{"compound": "bare (010) surface of NiSi (space group Pnma, b < a and b < c)", "system": "Si atom (bonded to 2 C and 2 Cl) of intact adsorbed SiMe2Cl2, adsorption density 0.89 nm⁻²", "method": "PBEsol ΔSCF on r²SCAN+rVV10 geometries", "remark": "its lab check passed, but had no case like this; the thin slab distorts; the surface is metastable, as it has a lower form; at best metastable, as a reacted form is lower", "Si 2p3/2 core-level binding energy relative to EF (calibrated against one experimental peak) [eV]": 102.40, "Si 2p3/2 binding energy shift relative to the substrate peak [eV]": 2.64}
{"compound": "β-Si3N4 (0001) surface without adsorbates", "system": "surface Si atom (bonded to 3 N, and to O of the adsorbate; 0.3 Å below the adsorbate-free surface's top heavy atom; Si-N 1.62 to 1.79 Å, Si-adsorbate O 1.75 Å) beside intact adsorbed Si(OEt)4, adsorption density 0.67 nm⁻²", "method": "HSE06 ΔSCF on r²SCAN+rVV10 geometries", "remark": "its lab check passed, but had no case like this; the surface is metastable, as it has a lower form; partly dissociated, with a bond stretched by over 18%", "binding energy Eb of the silicon 2p3/2 level with respect to the vacuum level of the surface without adsorbates (calibrated to one measured line) [eV]": 107.17, "Si 2p3/2 binding energy shift relative to the substrate peak [eV]": 0.36}